Task: estimate the r2SCAN result for tungsten trioxide (space group No. 168).
Answer: mass density 6.73 g/cm^3, formation energy ΔE_cp relative to the most competing phases 10 meV/atom and E_coh per atom 6.43 eV atom⁻¹
As measured, WO3 (P21/c) has a density of 7.16 g/cm³ and a cohesive energy of 2439.8 kJ/mol (enthalpy of atomisation at 298.15 K).

Q: What does r2SCAN+rVV10 give for BeLiP (space group No. 129)?
A: The mass density is 2.01 g/cm^3, the formation energy ΔE_cp relative to the most competing phases is -127 meV/atom and the E_coh per atom is 3.68 eV atom⁻¹.
In experiments on it, the density is 1.98 g/cm³ (anti-PbFCl type).

Q: What does r2SCAN give for OsRu3Si4 (space group No. 166)?
A: The mass density is 10.10 g/cm^3, the formation energy ΔE_cp relative to the most competing phases is 20 meV/atom, the E_coh per atom is 6.28 eV atom⁻¹ and the DOS(E_F) is 0.12 per eV per atom.

Q: What does r2SCAN give for CdNbO6Ta (space group No. 143)?
A: The mass density is 6.98 g/cm^3, the formation energy ΔE_cp relative to the most competing phases is 39 meV/atom and the E_coh per atom is 6.25 eV atom⁻¹.

Task: estimate the PBEsol result for BIn3Zr5 (space group No. 193).
Answer: mass density 7.49 g/cm^3, formation energy ΔE_cp relative to the most competing phases 3 meV/atom and DOS(E_F) 0.65 per eV per atom

Q: What does PBEsol give for F3NbO3Ta (space group No. 160)?
A: The mass density is 5.07 g/cm^3, the formation energy ΔE_cp relative to the most competing phases is 10 meV/atom and the DOS(E_F) is 0.30 per eV per atom.

Task: estimate the r2SCAN+rVV10 result for sodium yttrium oxide (space group No. 166).
Answer: mass density 4.39 g/cm^3 and E_coh per atom 5.88 eV atom⁻¹

Task: estimate the r2SCAN result for CO2Ti4 (space group No. 65).
Answer: mass density 5.12 g/cm^3, formation energy ΔE_cp relative to the most competing phases 64 meV/atom, E_coh per atom 6.48 eV atom⁻¹ and DOS(E_F) 0.65 per eV per atom

Task: estimate the r2SCAN result for AlHgSbTe (space group No. 31).
Answer: mass density 6.19 g/cm^3, formation energy ΔE_cp relative to the most competing phases 13 meV/atom and E_coh per atom 2.48 eV atom⁻¹

Q: What does r2SCAN give for As4CdSi2Zn (space group No. 82)?
A: The mass density is 4.88 g/cm^3, the formation energy ΔE_cp relative to the most competing phases is 12 meV/atom and the E_coh per atom is 3.15 eV atom⁻¹.

Task: estimate the r2SCAN result for F5RbTi (space group No. 74).
Answer: mass density 3.11 g/cm^3, formation energy ΔE_cp relative to the most competing phases 29 meV/atom and E_coh per atom 4.97 eV atom⁻¹

Q: What does r2SCAN give for Sc2PdAu3 (space group P4mm)?
A: The mass density is 12.14 g/cm^3, the formation energy ΔE_cp relative to the most competing phases is 7 meV/atom, the E_coh per atom is 4.61 eV atom⁻¹ and the DOS(E_F) is 0.43 per eV per atom.

Task: estimate the r2SCAN+rVV10 result for ordered BiTe0.5Se0.5 (space group No. 166).
Answer: mass density 8.67 g/cm^3, formation energy ΔE_cp relative to the most competing phases 173 meV/atom, E_coh per atom 2.71 eV atom⁻¹ and DOS(E_F) 0.48 per eV per atom

Task: estimate the r2SCAN result for RuSiV (space group No. 194).
Answer: mass density 7.68 g/cm^3, formation energy ΔE_cp relative to the most competing phases 116 meV/atom, E_coh per atom 5.74 eV atom⁻¹ and DOS(E_F) 0.67 per eV per atom

Q: What does r2SCAN+rVV10 give for AsDySSb2Se5 (space group No. 11)?
A: The mass density is 5.85 g/cm^3 and the formation energy ΔE_cp relative to the most competing phases is 41 meV/atom.

Task: estimate the r2SCAN result for B2CTi2 (space group No. 194).
Answer: mass density 4.67 g/cm^3, formation energy ΔE_cp relative to the most competing phases 16 meV/atom, E_coh per atom 6.92 eV atom⁻¹ and DOS(E_F) 0.11 per eV per atom